According to rev-vdW-DF2, TiCp2 adsorbed on Si-terminated C49-TiSi2(021) (axes a < c < b) (remark: the surface itself rearranges) has a d$_{min}$(Ti–Si), adsorbate Ti to surface Si of 2.56 Å, a d$_{min}$(C–Ti), adsorbate C to surface Ti of 2.66 Å, a d$_{min}$(H–Ti), adsorbate H to surface Ti of 2.08 Å, a maximum Ti–C bond distance in the adsorbate of 2.40 Å and a longest carbon-carbon bond length in the adsorbate of 1.43 Å.